First-principles data

r²SCAN+rVV10 gives Fm-3m Rb2Te(111) on I-42d AgGaSe2(103) a work of separation (WoS) of 0.452 J/m^2, a shortest interatomic distance across the interface of 2.65 Å and an interface dipole potential of -1.81 eV. r²SCAN predicts that CuNaSi$_{3}$S$_{7}$ (P3$_{1}$, No. 144) has an E$_{f}$ of -0.7 eV atom⁻¹. r²SCAN+rVV10 gives molybdenum(110)/TaN-terminated ε-TaN-type tantalum nitride (11$\bar{2}$1) an interfacial cleavage energy of 3.63 J/m^2, a work of adhesion W$_{ad}$ (at most 2γ_metal) of 3.63 J/m^2, a Young–Dupré contact angle of 85.6 degrees and an interface spacing of 2.02 Å. r²SCAN+rVV10 with HSE06 band edges predicts that trigonal lanthanum oxysulfide (0001) on top of tetragonal lanthanum oxybromide (001) has a barrier height for holes going from La$_{2}$O$_{2}$S to LaOBr of 2.17 eV and a barrier height for electrons going from LaOBr to La$_{2}$O$_{2}$S of 1.23 eV. r²SCAN gives Be$_{2}$Fe$_{6}$H (Fm$\bar{3}$m, No. 225) a magnetic moment per atom of 1.6 μB/atom. r²SCAN+rVV10 with HSE06 band edges gives the cubic iridium(111)/trigonal silica(10$\bar{1}$0) interface (remark: this method failed a lab check: a barrier's change between two metals on one substrate) a barrier height Φ$_{Bn}$ of 4.31 eV and a barrier height Φ$_{Bp}$ of 3.55 eV. r²SCAN+rVV10 gives rhombohedral Ba$_{3}$As$_{2}$O$_{8}$(0001) with an orthorhombic titanium digermanide (010) overlayer a shortest interatomic distance across the interface of 3.32 Å and an interface dipole potential of 1.05 eV. r²SCAN predicts that TiZrSr$_{4}$Na$_{4}$O$_{10}$ (P4, No. 75) has an ε$_{misfit}$ on Si(001) (best match with symmetry retained) of 0.3 %, a smallest commensurate supercell area on Si(001) with at most 2% strain of 59 Å², a misfit strain ε on Si(001) (optimal simple match with symmetry preserved) of 0.3 % and an in-plane strain for the best simple epitaxial match to the silicon (001) substrate of 0.3 %.